Computed values

Y₂HfGe₂ in P4/mbm, No. 127; r²SCAN; Bader volume averaged over Y sites: 16.3 Å^3; Bader volume averaged over Hf sites: 23.9 Å^3; Bader volume averaged over Ge sites: 28.4 Å^3
AgPdSe₄ in P2/m, No. 10; r²SCAN; ε_1 at 633 nm: -0.11; imaginary part of the dielectric function at 633 nm: 16
Ca₅LaIn₄ in P4/mmm, No. 123; r²SCAN; In 5p orbital occupancy per atom: 2.8; centre of gravity of the occupied In 5p states with respect to the Fermi energy: -1.54 eV
C₁₀H₁₆CdN₂O₄S₄ in P1̄, No. 2; r2SCAN+rVV10; electron effective mass at 7° from the a axis: 2.6 m₀; electron effective mass along an axis tilted 19 degrees from [111]: 8.3 m₀; electron effective mass along an axis tilted 5 degrees from [011̄]: 30 m₀
SrLa₄P₅ in Immm, No. 71; r2SCAN+rVV10; shear modulus of elasticity: 33.8 GPa; modulus of elasticity in tension: 87.4 GPa; Poisson's ratio: 0.29; crystallographic density D_x: 4.74 g/cm3; bulk modulus: 69.8 GPa; universal elastic anisotropy index: 0.87
TlReF6 in R-3m; r²SCAN; minimum Re–F interatomic distance: 1.89 Å; minimum Tl–F interatomic distance: 3.11 Å
CeIr₃B₂ in P6/mmm, No. 191; r²SCAN; ε_1 at 633 nm: 7.8; imaginary part of the dielectric function at 633 nm: 28
Ni₂PdSb₆ in P3̄1m, No. 162; r²SCAN; ε_1 at 633 nm: -3.4; imaginary part of the dielectric function at 633 nm: 38
LiCa₂PuS₄ in P2/m, No. 10; r2SCAN shifted to the HSE06 gap; n(589 nm) at 44° from the a axis: 2.37; refractive index along the b axis at 589 nm: 2.43; n at 589 nm along the indicatrix axis 25° from the crystallographic c axis: 2.52
LiSr₂PtN₂ in Pmmm, No. 47; r²SCAN; 400–700 nm absorption cross section per volume of a sphere in water in the small-particle limit: 20 μm²/μm³; 700–1350 nm absorption cross section per volume of a sphere in water in the small-particle limit: 2.7 μm²/μm³
Sr₃TaN₃ in P6₃/m, No. 176; r²SCAN; Ta 5d orbital occupancy per atom: 3.3; occupied Ta 5d band centre relative to the VBM: -2.18 eV; N 2p orbital occupancy per atom: 4.5; occupied N 2p band centre relative to the VBM: -2.23 eV
Ga₇Sn₆ in R3̄m, No. 166; r²SCAN; bare conduction-electron plasma energy E_p: 7.53 eV; lowest bare plasma energy over all polarisations: 5.89 eV; energy of the lowest plasmon mode: 13.40 eV; plasmonic quality factor −ε_1/ε_2 at 633 nm: 1.6; solar absorptance of an opaque sample: 12 %; visible light transmission (VLT) through a 10 nm film: 9 %